Simulation summary

| compound | symmetry | theory | theoretical band gap [eV] |
|---|---|---|---|
| YGaSb$_{2}$ | P3m1, No. 156 | SCAN | 0.21 |